Computed values

According to DFT (r2SCAN), the MnFe2Ni3(110) surface (No. 47) (6.1 Å thick film) (remark: doubtful: it includes the strain energy of another functional's geometry) has a surface energy per unit area of 2.04 J m⁻². At the DFT (r2SCAN) level, the In2CO(11-20) surface (No. 160) (9.2 Å thick film) (remark: doubtful: it includes the strain energy of another functional's geometry) shows a surface energy per unit area of 1.02 J m⁻². According to DFT-PBE, the Ta2O5(010) surface (No. 65) (19.4 Å thick film) (remark: doubtful: it includes the strain energy of another functional's geometry) has a surface energy per unit area of 0.51 J m⁻². According to DFT (LDA), the ordered Sc0.6Al0.4N(010) surface (No. 71) (6.6 Å thick film) (remark: doubtful: it includes the strain energy of another functional's geometry) has a surface energy per unit area of 1.44 J m⁻². According to DFT (r2SCAN), the CoAgAl4(11-20) surface (No. 166) (8.3 Å thick film) (remark: doubtful: it includes the strain energy of another functional's geometry) has a surface energy per unit area of 1.33 J m⁻². At the DFT-PBEsol level, the gamma-CuBr(110) surface (No. 216) (11.9 Å thick film) shows a surface energy per unit area of -0.03 J m⁻². According to r2SCAN+D3(BJ), the Li2AuGa(110) surface (No. 216) (8.7 Å thick film) (remark: doubtful: it includes the strain energy of another functional's geometry) has a surface energy per unit area of 1.12 J m⁻². According to SCAN, the AgReO4(001) surface (No. 88) (5.7 Å thick film) (remark: doubtful: it includes the strain energy of another functional's geometry) has a surface energy per unit area of 0.29 J m⁻². At the PET-OMat-S (machine-learned potential) level, the Lu2Pd2Pb(100) surface (No. 127) (3.8 Å thick film) shows a surface energy per unit area of 1.10 J m⁻². At the DFT-PBE level, the hcp Ni(0001) surface (4.1 Å thick film) shows a surface energy per unit area of 1.80 J m⁻². As measured, Ni (Fm-3m) has a mean surface energy of 1.86 J/m² (in ultra high vacuum or helium). According to DFT-PBEsol, the ordered TiSi0.5Ge0.5(100) surface (No. 12) (8.7 Å thick film) has a surface energy per unit area of 1.26 J m⁻². According to DFT (LDA), the TiNiSi2(100) surface (No. 31) (7.6 Å thick film) has a surface energy per unit area of 1.78 J m⁻². At the DFT-PBE level, the (11-20) surface of Ga2NAs (R3m) (5.4 Å film) shows a surface energy per unit area of 0.39 J m⁻². According to PET-OMAD-S (machine-learned potential), the HfP(001) surface (No. 225) (10.5 Å thick film) has a surface energy per unit area of 0.79 J m⁻². According to MEAM (force field), the MnFe2Co(010) surface (No. 44) (4.0 Å thick film) has a surface energy per unit area of 2.05 J m⁻². According to PET-OMat-S (machine-learned potential), the rock-salt HfC(110) surface (9.7 Å thick film) has a surface energy per unit area of 3.32 J m⁻². When HfC (phase not stated) is measured, the mean surface energy is 2.13 J/m² (1723 K, multiphase equilibrium). At the DFT (r2SCAN) level, the (001) surface of RbBSe3 (P21/c) (5.9 Å film) shows a surface energy per unit area of 0.23 J m⁻². At the DFT-PBEsol level, the InGaS3(110) surface (No. 12) (11.0 Å thick film) shows a surface energy per unit area of 0.65 J m⁻². At the PET-OMat-S (machine-learned potential) level, the (010) surface of Na3Ag2Cl5 (Immm) (8.3 Å film) shows a surface energy per unit area of 0.14 J m⁻². At the DFT (LDA) level, the InGaAlP3(11-20) surface (No. 156) (5.9 Å thick film) (remark: doubtful: it includes the strain energy of another functional's geometry) shows a surface energy per unit area of 0.96 J m⁻². At the PET-OMat-S (machine-learned potential) level, the MoMn(100) surface (No. 65) (6.2 Å thick film) shows a surface energy per unit area of 2.72 J m⁻². At the SevenNet-0 (machine-learned potential) level, the (110) surface of SiO2 (I-4) (12.5 Å film) shows a surface energy per unit area of 1.57 J m⁻². Measurements on SiO2 (phase not stated) find a mean surface energy of 0.307 J/m² (silica). According to MACE-MPA-0 (machine-learned potential), the ordered Hf0.5Zr0.5O2(001) surface (No. 14) (10.8 Å thick film) has a surface energy per unit area of 1.28 J m⁻². At the DFT-PBEsol level, the CoFe3(110) surface (No. 123) (4.0 Å thick film) shows a surface energy per unit area of 2.72 J m⁻². At the DFT-PBEsol level, the MoAlB MAB phase(001) surface (6.2 Å thick film) shows a surface energy per unit area of 3.05 J m⁻². At the revPBE level, the wurtzite CdS(10-10) surface (No. 186) (7.3 Å thick film) (remark: doubtful: it includes the strain energy of another functional's geometry) shows a surface energy per unit area of 0.32 J m⁻². According to PET-MAD-S 1.6+D3(BJ) (machine-learned potential), the anti-CdCl2-type Cs2O(11-20) surface (No. 166) (6.2 Å thick film) has a surface energy per unit area of 0.35 J m⁻². At the DFT-PBEsol level, the wurtzite GaAs(10-10) surface (No. 186) (13.8 Å thick film) shows a surface energy per unit area of 0.59 J m⁻². When GaAs (F-43m) is measured, the surface energy is 0.76 J/m² ((110) face, fracture surface energy). At the DFT (r2SCAN) level, the ordered CoGe0.5Si0.5(100) surface (No. 4) (8.9 Å thick film) (remark: doubtful: it includes the strain energy of another functional's geometry) shows a surface energy per unit area of 1.59 J m⁻². According to DFT (LDA), the InGaAlAs3(11-20) surface (No. 156) (8.2 Å thick film) (remark: doubtful: it includes the strain energy of another functional's geometry) has a surface energy per unit area of 0.72 J m⁻². According to DFT (LDA), the fluorite-type TiH2(111) surface (12.8 Å thick film) (remark: doubtful: it includes the strain energy of another functional's geometry) has a surface energy per unit area of 1.86 J m⁻². According to MACE-MPA-0+D3(BJ) (machine-learned potential), the (11-20) surface of CuPt-ordered InGaSb2 (R3m) (8.9 Å film) has a surface energy per unit area of 0.58 J m⁻².